DFT results

Q: What does PBE+D3(BJ) give for a sheet of Sn3S2Se4 [R3] (2 layers) (remark: doubtful)?
A: The ionization potential is 6.2 eV.

Task: estimate the HSEsol result for NaNbSeS [P-6m2].
Answer: calculated band gap 1.1 eV

Task: estimate the HSE06@PBE result for a thin film exposing the (100) face of Al2GaAs3 (about 8 Å thick ({110} on the underlying cubic axes)).
Answer: calculated smallest direct gap 2.213 eV

Task: estimate the PBE+D3(BJ) result for monoclinic molybdenum ditelluride.
Answer: mean spacing of the layers 6.622 Å

Q: What does PBE give for a thin film exposing the (111) face of nickel disilicide (about 9 Å thick, with Mo for the outermost Si)?
A: The work function is 4.0 eV.

Task: estimate the PBEsol result for a (100)-oriented surface of silver sulfide [Cmcm] (7.0 Å film).
Answer: ionization potential 5.0 eV

Q: What does PBE give for the (101) surface of CsMn2P2 [I4/mmm] (11.1 Å film)?
A: The work function is 3.7 eV.

Task: estimate the TPSS result for cubic antiperovskite SnCa3O (remark: doubtful).
Answer: shear modulus (Hill average) 46.67 GPa, Young's modulus (Hill average) 109.7 GPa, elastic constant C11 107.8 GPa, elastic constant C12 30.62 GPa, elastic constant C44 53.01 GPa and Poisson's ratio (Hill average) 0.175